According to LDA, B13P2 in R-3m has a formation energy per atom of 0.10 eV atom⁻¹. Measurements on it find a formation enthalpy of -167 kJ/mol, or -0.115 eV/atom (298 K). At the r²SCAN+rVV10 level, Pt3CoY2Si4 in P-4m2 shows a formation energy per atom of -1.08 eV atom⁻¹. According to HSE06, Pb2SnRh6Ti3 in Immm has a formation energy per atom of -0.78 eV atom⁻¹. According to MS0, AlIn5P4Sb2 in P3m1 (remark: doubtful: it includes the strain energy of another functional's geometry) has a formation energy per atom of -0.21 eV atom⁻¹. According to PBEsol, MnTiHfBa3O9 in P3m1 has a formation energy per atom of -3.04 eV atom⁻¹. At the PBEsol level, Al2RuNiLa in P4/nmm shows a formation energy per atom of -0.48 eV atom⁻¹. According to r2SCAN, Ti2ZrMoO8 in P422 has a formation energy per atom of -3.05 eV atom⁻¹. At the r2SCAN level, InZn6SrBa in P-3m1 (P-3m1 order with 0% unlike pairs) shows a formation energy per atom of -0.22 eV atom⁻¹. According to WC, Li2PbNb2O7 in I4/mmm has a formation energy per atom of -2.45 eV atom⁻¹. According to PET-OMAD-S (machine-learned potential), PbMgSnS3 in P3m1 has a formation energy per atom of -0.80 eV atom⁻¹. At the PBEsol level, Al3Mo3NbTi in Pmm2 shows a formation energy per atom of -0.21 eV atom⁻¹. According to MS-B86bl, Al2CaTe4 in I422 has a formation energy per atom of -0.81 eV atom⁻¹. At the SOGGA level, SnTiS4 in P2/m (remark: doubtful: it includes the strain energy of another functional's geometry) shows a formation energy per atom of -0.81 eV atom⁻¹. According to SevenNet-l3i5 (machine-learned potential), NaKRbSb in P6_3mc has a formation energy per atom of -0.44 eV atom⁻¹. According to LDA, Pd6FeMg in P4/mmm (remark: doubtful: it includes the strain energy of another functional's geometry) has a formation energy per atom of -0.26 eV atom⁻¹. According to WC, TiAl2BaO6 in R32 (remark: doubtful: it includes the strain energy of another functional's geometry) has a formation energy per atom of -2.85 eV atom⁻¹. According to MACE-MPA-0 (machine-learned potential), Zr3MgAs in Pm-3m has a formation energy per atom of 0.00 eV atom⁻¹. At the rVV10 level, Nb2Re2STe7 in P3m1 shows a formation energy per atom of -0.15 eV atom⁻¹. At the PET-OMat-S (machine-learned potential) level, NbSeS in Pm (remark: doubtful: it includes the strain energy of another functional's geometry) shows a formation energy per atom of -0.91 eV atom⁻¹. At the PBEsol level, NiRh2Cu5 in Pmmm shows a formation energy per atom of 0.08 eV atom⁻¹. According to AM05, ordered Ru2Si0.5Ge0.5 in Pmn2_1 (remark: doubtful: it includes the strain energy of another functional's geometry) has a formation energy per atom of -0.27 eV atom⁻¹. According to r2SCAN, AgVHf in P4/nmm has a formation energy per atom of 0.01 eV atom⁻¹. According to PBEsol, CrZrN2 in P-6 has a formation energy per atom of -1.06 eV atom⁻¹. At the r²SCAN+rVV10 level, KCoBa2N in P4/mmm shows a formation energy per atom of 0.14 eV atom⁻¹.